Simulation summary

formula  symmetry  system  method  remark  result
monoclinic H$_{12}$CrAs$_4$Cl$_2$I  C2/m  -  LAK  -  largest on-site spin moment 2.922 μB
NbMo  Cmmm  -  PBE  -  near-Fermi-level density of states (DOS, window half-width ≈ 0.2 eV) 0.682 states/eV per atom
trigonal VMoSTe$_3$  P3m1  -  HSEsol  -  largest on-site spin moment 1.410 μB
ScInO3  R3c  -2% biaxial strain in the (0001) plane  PBEsol  -  cell volume per atom 11.9 Å³ per atom
rhombohedral Y$_3$Mn$_2$Sb$_3$O$_{14}$  R$\bar{3}$m  -  PBE+U  -  lattice parameter a 7.462 Å; unit cell dimension c 17.49 Å
orthorhombic Nd$_3$Ni$_2$Sn$_7$  Cmmm  -  PBE  -  cell volume per atom 24.4 Å³ per atom
rhombohedral CdSnO$_3$ (cadmium metastannate)  R32  -  PBE  without LO-TO splitting  highest optical phonon frequency at Γ 598 1/cm
orthorhombic ordered Mg$_{0.25}$Zn$_{0.75}$O  Amm2  -  PBE+D3(BJ)  -  directionally averaged hole effective mass (harmonic mean) 0.786 m0